Relaxed structures from a DFT study of Al on Pt's site at the 1/2⟨110⟩ 60° dislocation in Pt (Fm-3m)

They can include metastable forms and reference structures, such as a clean host or a free molecule. Learned potentials proposed many of the starting structures, and made any amorphous part.

The defect in the dipole's cell (AlPt629), relaxed in PBEsol with the first 420 atoms held:
630
Lattice="42.2779 0 -0.6929 1.1936 27.1104 0.6847 0 0 8.3149" pbc="T T T"
Pt 19.886 1.14 -0.294
Pt 26.504 3.087 -0.287
Pt 40.86 10.074 -0.264
Pt 42.398 12.442 -0.335
Pt 14.929 1.365 -0.198
Pt 28.166 5.28 -0.194
Pt 23.306 5.441 -0.23
Pt 25.012 7.633 -0.173
Pt 39.349 7.726 -0.17
Pt 31.406 2.979 -0.138
Pt 41.211 3.319 -0.053
Pt 33.006 5.25 -0.098
Pt 37.839 5.403 -0.083
Pt 29.799 7.508 -0.136
Pt 34.577 7.553 -0.115
Pt 39.685 1.034 0.012
Pt 36.293 3.096 -0.031
Pt 6.497 8.136 0.16
Pt 19.104 19.406 0.208
Pt 3.283 10.302 0.276
Pt 1.832 7.935 0.397
Pt 19.376 26.111 0.375
Pt 3.902 3.552 0.641
Pt 0.425 5.613 0.55
Pt 2.385 1.282 0.67
Pt 5.384 5.79 0.67
Pt 7.409 1.505 0.841
Pt 42.799 23.824 0.782
Pt 22.359 1.022 1.047
Pt 17.409 1.259 1.143
Pt 24.053 3.176 1.091
Pt 40.049 12.33 1.115
Pt 41.607 14.702 1.062
Pt 12.444 1.446 1.191
Pt 28.954 3.017 1.151
Pt 19.124 3.394 1.151
Pt 9.064 3.68 1.159
Pt 30.59 5.237 1.244
Pt 25.738 5.352 1.16
Pt 20.866 5.542 1.173
Pt 15.929 5.752 1.247
Pt 27.405 7.556 1.227
Pt 22.625 7.728 1.214
Pt 41.734 7.829 1.162
Pt 38.498 9.97 1.181
Pt 33.849 3.011 1.324
Pt 14.135 3.605 1.255
Pt 35.419 5.313 1.308
Pt 40.266 5.507 1.277
Pt 10.762 5.854 1.346
Pt 32.19 7.507 1.269
Pt 36.963 7.631 1.253
Pt 17.899 7.949 1.26
Pt 13.284 8.148 1.343
Pt 19.616 10.17 1.302
Pt 37.2 0.908 1.405
Pt 42.171 1.156 1.377
Pt 38.747 3.204 1.353
Pt 8.763 8.133 1.436
Pt 14.958 10.408 1.369
Pt 21.236 12.392 1.36
Pt 16.558 12.638 1.411
Pt 2.049 26.11 1.411
Pt 7.009 26.345 1.436
Pt 10.299 10.499 1.458
Pt 11.866 12.784 1.473
Pt 18.149 14.861 1.467
Pt 13.451 15.044 1.499
Pt 8.742 15.061 1.545
Pt 15.062 17.283 1.539
Pt 10.327 17.362 1.539
Pt 7.154 19.589 1.536
Pt 3.893 21.74 1.505
Pt 8.726 21.892 1.52
Pt 5.439 24.047 1.453
Pt 5.625 10.413 1.583
Pt 7.17 12.741 1.56
Pt 4.032 14.919 1.631
Pt 5.595 17.263 1.58
Pt 2.381 19.417 1.591
Pt 16.719 19.502 1.596
Pt 11.931 19.631 1.558
Pt 13.566 21.857 1.617
Pt 10.327 24.161 1.561
Pt 4.186 8.041 1.68
Pt 0.937 10.184 1.742
Pt 2.468 12.557 1.679
Pt 0.869 17.07 1.684
Pt 18.426 21.693 1.653
Pt 20.14 23.853 1.695
Pt 15.229 24.049 1.711
Pt 21.849 25.993 1.715
Pt 11.971 26.372 1.709
Pt 16.908 26.219 1.792
Pt 2.878 5.714 1.933
Pt 1.406 3.435 2.005
Pt 4.893 1.414 2.082
Pt 41.839 25.987 2.124
Pt 6.46 3.672 2.175
Pt 42.273 19.314 2.337
Pt 42.398 12.442 2.437
Pt 19.886 1.14 2.478
Pt 9.943 1.492 2.474
Pt 26.504 3.087 2.484
Pt 21.594 3.28 2.498
Pt 23.306 5.441 2.541
Pt 40.859 10.074 2.507
Pt 14.929 1.365 2.573
Pt 31.406 2.979 2.634
Pt 16.637 3.508 2.587
Pt 28.166 5.28 2.577
Pt 18.411 5.65 2.59
Pt 8.079 5.824 2.644
Pt 29.799 7.508 2.636
Pt 25.012 7.633 2.599
Pt 39.349 7.726 2.602
Pt 20.252 7.835 2.617
Pt 36.293 3.096 2.741
Pt 41.211 3.319 2.719
Pt 11.615 3.668 2.662
Pt 33.006 5.25 2.674
Pt 37.839 5.403 2.688
Pt 13.394 5.828 2.683
Pt 34.577 7.553 2.657
Pt 15.576 8.061 2.684
Pt 21.955 10.049 2.667
Pt 17.285 10.295 2.717
Pt 39.685 1.034 2.783
Pt 11.017 8.177 2.773
Pt 12.629 10.482 2.798
Pt 18.898 12.518 2.77
Pt 14.214 12.732 2.826
Pt 2.986 23.939 2.84
Pt 4.534 26.236 2.789
Pt 6.497 8.136 2.932
Pt 7.97 10.47 2.898
Pt 9.519 12.784 2.899
Pt 15.803 14.967 2.87
Pt 11.096 15.078 2.904
Pt 17.423 17.193 2.923
Pt 7.96 17.331 2.938
Pt 12.695 17.344 2.923
Pt 4.767 19.512 2.939
Pt 9.541 19.634 2.925
Pt 1.466 21.637 2.916
Pt 6.312 21.83 2.886
Pt 11.142 21.902 2.95
Pt 7.883 24.131 2.87
Pt 9.486 26.403 2.935
Pt 3.283 10.302 3.048
Pt 4.817 12.664 3.001
Pt 6.387 15.004 2.968
Pt 3.231 17.173 3.01
Pt 19.104 19.406 2.98
Pt 14.325 19.58 2.967
Pt 15.994 21.783 3.035
Pt 12.779 24.121 3.044
Pt 1.679 14.814 3.077
Pt 17.681 23.958 3.103
Pt 19.376 26.111 3.147
Pt 1.832 7.935 3.169
Pt 14.443 26.308 3.173
Pt 0.425 5.613 3.322
Pt 2.385 1.282 3.441
Pt 3.902 3.552 3.412
Pt 5.385 5.79 3.442
Pt 7.409 1.505 3.613
Pt 42.799 23.824 3.553
Pt 22.359 1.022 3.818
Pt 41.607 14.702 3.833
Pt 17.409 1.259 3.915
Pt 28.954 3.017 3.923
Pt 24.053 3.176 3.863
Pt 19.124 3.394 3.923
Pt 9.064 3.68 3.931
Pt 25.738 5.352 3.931
Pt 20.866 5.543 3.944
Pt 41.734 7.829 3.933
Pt 40.049 12.33 3.886
Pt 12.444 1.446 3.963
Pt 14.135 3.605 4.027
Pt 30.59 5.237 4.016
Pt 40.266 5.507 4.048
Pt 15.929 5.752 4.018
Pt 32.19 7.507 4.04
Pt 27.405 7.556 3.998
Pt 36.963 7.631 4.025
Pt 22.625 7.728 3.986
Pt 17.9 7.949 4.032
Pt 38.498 9.97 3.953
Pt 42.171 1.156 4.149
Pt 33.849 3.011 4.096
Pt 38.747 3.204 4.125
Pt 35.419 5.313 4.079
Pt 10.763 5.854 4.118
Pt 13.284 8.148 4.114
Pt 19.616 10.17 4.074
Pt 14.958 10.408 4.14
Pt 21.236 12.392 4.132
Pt 37.2 0.908 4.177
Pt 8.763 8.133 4.208
Pt 10.299 10.499 4.23
Pt 16.558 12.638 4.183
Pt 11.866 12.784 4.245
Pt 18.149 14.861 4.239
Pt 5.439 24.047 4.225
Pt 2.049 26.11 4.182
Pt 7.009 26.345 4.208
Pt 7.17 12.741 4.331
Pt 13.451 15.044 4.271
Pt 8.742 15.061 4.316
Pt 15.062 17.283 4.311
Pt 10.327 17.362 4.311
Pt 7.153 19.589 4.308
Pt 11.931 19.631 4.33
Pt 3.893 21.74 4.277
Pt 8.726 21.892 4.292
Pt 10.327 24.161 4.332
Pt 5.625 10.413 4.355
Pt 2.468 12.557 4.45
Pt 4.032 14.919 4.403
Pt 5.595 17.263 4.352
Pt 2.381 19.417 4.362
Pt 16.719 19.502 4.367
Pt 18.426 21.693 4.425
Pt 13.566 21.857 4.389
Pt 4.186 8.041 4.452
Pt 0.937 10.184 4.514
Pt 0.869 17.07 4.456
Pt 20.14 23.853 4.467
Pt 15.229 24.049 4.482
Pt 21.849 25.992 4.487
Pt 11.971 26.372 4.48
Pt 16.908 26.219 4.564
Pt 2.878 5.714 4.705
Pt 1.406 3.435 4.777
Pt 4.894 1.414 4.854
Pt 6.46 3.672 4.947
Pt 41.839 25.987 4.895
Pt 42.273 19.314 5.109
Pt 19.886 1.14 5.25
Pt 9.943 1.492 5.246
Pt 42.398 12.442 5.208
Pt 14.929 1.365 5.345
Pt 26.504 3.087 5.256
Pt 21.594 3.28 5.27
Pt 28.166 5.28 5.349
Pt 23.306 5.441 5.313
Pt 40.859 10.074 5.279
Pt 31.406 2.979 5.406
Pt 16.638 3.508 5.359
Pt 11.615 3.668 5.433
Pt 33.006 5.25 5.445
Pt 18.412 5.65 5.362
Pt 8.079 5.824 5.416
Pt 29.799 7.508 5.408
Pt 25.012 7.633 5.37
Pt 34.577 7.553 5.428
Pt 39.349 7.726 5.373
Pt 20.252 7.835 5.389
Pt 21.955 10.049 5.439
Pt 36.293 3.096 5.513
Pt 41.211 3.319 5.491
Pt 37.839 5.403 5.46
Pt 13.394 5.828 5.455
Pt 15.576 8.061 5.456
Pt 11.017 8.177 5.545
Pt 17.285 10.295 5.489
Pt 18.898 12.518 5.542
Pt 39.685 1.034 5.555
Pt 12.629 10.482 5.569
Pt 14.214 12.732 5.597
Pt 15.803 14.967 5.641
Pt 2.986 23.939 5.612
Pt 7.883 24.131 5.642
Pt 4.534 26.236 5.56
Pt 6.497 8.136 5.703
Pt 7.97 10.47 5.67
Pt 9.519 12.784 5.67
Pt 6.387 15.004 5.739
Pt 11.096 15.078 5.675
Pt 17.423 17.193 5.695
Pt 7.96 17.331 5.71
Pt 12.695 17.344 5.695
Pt 4.767 19.512 5.711
Pt 9.541 19.634 5.697
Pt 14.325 19.58 5.739
Pt 1.465 21.637 5.688
Pt 6.312 21.83 5.658
Pt 11.142 21.902 5.722
Pt 9.486 26.403 5.706
Pt 3.283 10.302 5.819
Pt 4.817 12.664 5.772
Pt 1.679 14.814 5.848
Pt 3.231 17.173 5.782
Pt 19.104 19.406 5.751
Pt 15.994 21.783 5.807
Pt 12.779 24.121 5.815
Pt 1.832 7.935 5.94
Pt 17.68 23.958 5.875
Pt 19.376 26.111 5.919
Pt 14.443 26.308 5.944
Pt 0.425 5.613 6.093
Pt 2.385 1.282 6.213
Pt 3.902 3.552 6.184
Pt 5.385 5.79 6.213
Pt 42.799 23.824 6.325
Pt 7.409 1.505 6.384
Pt 22.359 1.022 6.59
Pt 24.053 3.176 6.634
Pt 41.607 14.702 6.605
Pt 17.409 1.259 6.687
Pt 12.444 1.446 6.735
Pt 28.954 3.017 6.695
Pt 19.124 3.394 6.695
Pt 9.064 3.68 6.702
Pt 25.738 5.352 6.703
Pt 20.866 5.543 6.716
Pt 41.734 7.829 6.705
Pt 38.498 9.97 6.725
Pt 40.049 12.33 6.658
Pt 14.135 3.605 6.798
Pt 30.59 5.237 6.788
Pt 40.266 5.507 6.82
Pt 15.929 5.752 6.79
Pt 32.19 7.507 6.812
Pt 27.405 7.556 6.77
Pt 36.963 7.631 6.797
Pt 22.625 7.728 6.758
Pt 17.9 7.949 6.803
Pt 19.616 10.17 6.846
Pt 37.2 0.908 6.948
Pt 42.171 1.156 6.921
Pt 33.849 3.011 6.867
Pt 38.747 3.204 6.897
Pt 35.419 5.313 6.851
Pt 10.762 5.854 6.889
Pt 13.284 8.148 6.886
Pt 14.958 10.408 6.912
Pt 21.236 12.392 6.904
Pt 8.763 8.133 6.98
Pt 10.299 10.499 7.002
Pt 16.558 12.638 6.954
Pt 11.866 12.784 7.017
Pt 18.149 14.861 7.011
Pt 13.451 15.044 7.042
Pt 3.893 21.74 7.048
Pt 5.439 24.047 6.996
Pt 2.049 26.11 6.954
Pt 7.009 26.345 6.979
Pt 5.625 10.413 7.126
Pt 7.17 12.741 7.103
Pt 8.742 15.061 7.088
Pt 5.595 17.263 7.123
Pt 15.062 17.283 7.083
Pt 10.327 17.362 7.083
Pt 2.381 19.417 7.134
Pt 16.719 19.502 7.139
Pt 7.153 19.589 7.08
Pt 11.931 19.631 7.101
Pt 8.726 21.892 7.063
Pt 10.327 24.161 7.104
Pt 4.186 8.041 7.224
Pt 2.468 12.557 7.222
Pt 4.032 14.919 7.174
Pt 0.869 17.07 7.227
Pt 18.426 21.693 7.196
Pt 13.566 21.857 7.16
Pt 20.14 23.853 7.239
Pt 0.937 10.184 7.286
Pt 15.229 24.049 7.254
Pt 21.849 25.992 7.259
Pt 16.908 26.219 7.336
Pt 11.971 26.372 7.252
Pt 1.406 3.435 7.549
Pt 2.878 5.714 7.477
Pt 4.893 1.414 7.625
Pt 6.46 3.672 7.718
Pt 41.839 25.987 7.667
Pt 42.273 19.314 7.88
Pt 9.943 1.492 8.018
Pt 21.594 3.28 8.042
Pt 16.637 3.508 8.131
Pt 18.411 5.65 8.134
Pt 11.615 3.668 8.205
Pt 8.079 5.824 8.187
Pt 13.393 5.828 8.227
Pt 20.252 7.835 8.16
Pt 15.576 8.061 8.227
Pt 21.955 10.049 8.211
Pt 11.017 8.177 8.317
Pt 17.285 10.295 8.261
Pt 12.629 10.482 8.341
Pt 18.898 12.518 8.314
Pt 4.533 26.236 8.332
Pt 7.97 10.47 8.442
Pt 14.214 12.732 8.369
Pt 9.519 12.784 8.442
Pt 15.803 14.967 8.413
Pt 11.096 15.078 8.447
Pt 6.312 21.83 8.429
Pt 2.986 23.939 8.384
Pt 7.883 24.131 8.414
Pt 4.817 12.664 8.544
Pt 6.387 15.004 8.511
Pt 17.423 17.193 8.467
Pt 7.96 17.331 8.482
Pt 12.695 17.344 8.467
Pt 4.767 19.512 8.483
Pt 9.541 19.634 8.468
Pt 14.325 19.58 8.511
Pt 1.465 21.637 8.46
Pt 11.142 21.902 8.493
Pt 9.485 26.403 8.478
Pt 1.679 14.814 8.62
Pt 3.231 17.173 8.554
Pt 15.994 21.783 8.578
Pt 17.68 23.958 8.647
Pt 12.779 24.121 8.587
Pt 14.443 26.308 8.716
Pt 24.829 0.914 -0.366
Pt 29.764 0.764 -0.28
Pt 39.258 14.59 -0.26
Pt 36.134 9.882 -0.161
Pt 37.696 12.228 -0.212
Pt 31.403 9.783 -0.12
Pt 26.668 9.851 -0.118
Pt 28.28 12.1 -0.079
Pt 32.986 12.088 -0.128
Pt 29.865 14.38 -0.055
Pt 34.554 14.408 -0.14
Pt 31.42 16.692 -0.056
Pt 34.725 0.8 -0.013
Pt 23.578 12.271 -0.046
Pt 25.169 14.496 0.009
Pt 20.491 14.74 0.06
Pt 26.769 16.731 0.051
Pt 22.11 16.963 0.118
Pt 28.464 18.99 0.057
Pt 31.056 21.239 0.064
Pt 23.826 19.185 0.16
Pt 25.824 21.38 0.172
Pt 20.869 21.593 0.249
Pt 27.618 23.525 0.167
Pt 29.302 25.683 0.241
Pt 32.69 23.464 0.277
Pt 22.616 23.74 0.269
Pt 24.33 25.874 0.278
Pt 34.33 25.644 0.585
Pt 36.344 21.348 0.757
Pt 37.831 23.591 0.779
Pt 39.349 25.862 0.752
Pt 41.306 21.53 0.869
Pt 27.294 0.823 1.029
Pt 39.891 19.209 1.012
Pt 38.44 16.846 1.137
Pt 35.34 12.14 1.223
Pt 36.906 14.485 1.19
Pt 35.207 19.006 1.241
Pt 32.244 0.737 1.261
Pt 29.035 9.796 1.269
Pt 33.769 9.81 1.252
Pt 24.306 9.94 1.27
Pt 30.632 12.065 1.286
Pt 25.926 12.167 1.322
Pt 32.209 14.351 1.294
Pt 33.743 16.68 1.285
Pt 27.514 14.405 1.365
Pt 22.829 14.614 1.422
Pt 29.091 16.654 1.397
Pt 30.681 18.941 1.402
Pt 24.438 16.838 1.475
Pt 19.771 17.083 1.526
Pt 26.136 19.071 1.515
Pt 28.352 21.294 1.505
Pt 30.121 23.451 1.539
Pt 21.473 19.298 1.577
Pt 33.657 21.309 1.58
Pt 23.323 21.484 1.602
Pt 25.102 23.623 1.603
Pt 26.811 25.765 1.623
Pt 31.787 25.64 1.73
Pt 35.268 23.47 2.022
Pt 36.836 25.729 2.11
Pt 40.325 23.708 2.186
Pt 38.85 21.43 2.255
Pt 24.828 0.913 2.405
Pt 40.789 16.961 2.445
Pt 29.76 0.762 2.492
Pt 39.258 14.59 2.511
Pt 37.534 19.104 2.487
Pt 36.134 9.88 2.611
Pt 32.988 12.067 2.646
Pt 37.696 12.227 2.56
Pt 34.554 14.403 2.63
Pt 36.091 16.735 2.603
Pt 31.401 9.775 2.653
Pt 26.668 9.853 2.654
Pt 28.278 12.095 2.693
Pt 23.578 12.272 2.726
Pt 29.863 14.352 2.718
Pt 31.423 16.634 2.733
Pt 34.72 0.796 2.757
Pt 25.168 14.496 2.782
Pt 20.49 14.739 2.832
Pt 26.761 16.728 2.826
Pt 28.433 18.977 2.847
Pt 32.932 19.002 2.757
Pt 30.969 21.252 2.843
Pt 22.109 16.96 2.891
Pt 23.815 19.184 2.936
Pt 25.8 21.38 2.945
Pt 27.601 23.518 2.939
Pt 20.865 21.592 3.022
Pt 22.612 23.739 3.041
Pt 29.29 25.68 3.016
Pt 24.328 25.873 3.049
Pt 32.655 23.444 3.053
Pt 34.313 25.633 3.354
Pt 36.346 21.347 3.527
Pt 37.828 23.591 3.55
Pt 39.346 25.862 3.522
Pt 41.306 21.53 3.64
Pt 27.292 0.823 3.801
Pt 39.89 19.209 3.782
Pt 38.439 16.845 3.908
Pt 32.243 0.736 4.032
Pt 29.035 9.796 4.042
Pt 33.769 9.81 4.027
Pt 24.306 9.941 4.042
Pt 35.341 12.141 3.995
Pt 36.906 14.485 3.96
Pt 35.215 19.002 4.014
Pt 30.632 12.062 4.06
Pt 25.926 12.168 4.095
Pt 27.514 14.407 4.139
Pt 32.21 14.35 4.06
Pt 33.745 16.681 4.067
Pt 22.83 14.616 4.194
Pt 29.092 16.657 4.168
Pt 30.682 18.941 4.2
Pt 24.441 16.842 4.251
Pt 19.772 17.083 4.298
Pt 26.149 19.075 4.283
Pt 21.475 19.3 4.35
Pt 28.344 21.292 4.28
Pt 33.682 21.306 4.345
Pt 30.112 23.443 4.321
Pt 23.323 21.485 4.377
Pt 25.101 23.623 4.377
Pt 26.81 25.765 4.397
Pt 31.784 25.637 4.5
Pt 35.277 23.475 4.792
Pt 36.841 25.731 4.88
Pt 38.856 21.428 5.026
Pt 40.326 23.708 4.957
Pt 24.829 0.914 5.177
Pt 40.789 16.961 5.216
Pt 29.763 0.764 5.263
Pt 37.696 12.228 5.332
Pt 39.258 14.589 5.283
Pt 37.533 19.104 5.263
Pt 31.403 9.782 5.426
Pt 26.668 9.852 5.425
Pt 36.134 9.882 5.383
Pt 32.985 12.086 5.42
Pt 34.553 14.408 5.401
Pt 36.097 16.738 5.375
Pt 34.725 0.8 5.528
Pt 28.28 12.1 5.465
Pt 23.577 12.272 5.497
Pt 29.865 14.374 5.492
Pt 31.421 16.677 5.518
Pt 25.169 14.497 5.553
Pt 20.491 14.74 5.604
Pt 26.775 16.735 5.601
Pt 32.888 19.024 5.567
Pt 31.068 21.232 5.614
Pt 22.112 16.964 5.663
Pt 28.491 18.999 5.655
Pt 23.83 19.188 5.71
Pt 25.824 21.382 5.72
Pt 27.614 23.525 5.713
Pt 20.869 21.593 5.794
Pt 32.688 23.46 5.824
Pt 22.616 23.74 5.814
Pt 29.3 25.68 5.789
Pt 24.33 25.874 5.822
Pt 34.33 25.645 6.126
Pt 36.361 21.347 6.298
Pt 37.838 23.593 6.32
Pt 39.351 25.863 6.294
Pt 41.307 21.53 6.412
Pt 27.295 0.826 6.572
Pt 39.892 19.209 6.555
Pt 36.906 14.486 6.733
Pt 38.441 16.846 6.681
Pt 32.249 0.74 6.804
Pt 29.036 9.798 6.813
Pt 33.769 9.815 6.797
Pt 24.306 9.94 6.813
Pt 30.632 12.077 6.832
Pt 35.341 12.144 6.767
Pt 32.205 14.382 6.837
Pt 33.758 16.684 6.833
Pt 35.2 19.011 6.785
Pt 25.923 12.161 6.866
Pt 27.511 14.4 6.909
Pt 29.107 16.688 6.941
Pt 22.829 14.615 6.965
Pt 24.443 16.841 7.019
Al 30.67 18.98 6.961
Pt 19.772 17.083 7.069
Pt 26.162 19.075 7.052
Pt 21.476 19.301 7.12
Pt 28.4 21.322 7.053
Pt 33.703 21.326 7.123
Pt 23.334 21.487 7.147
Pt 30.158 23.446 7.086
Pt 25.112 23.626 7.148
Pt 26.815 25.768 7.168
Pt 31.798 25.645 7.272
Pt 35.294 23.482 7.563
Pt 40.328 23.708 7.73
Pt 36.848 25.734 7.653
Pt 38.855 21.428 7.8
Pt 40.79 16.96 7.988
Pt 37.528 19.107 8.031
Pt 36.098 16.74 8.148
Pt 32.883 19.026 8.263
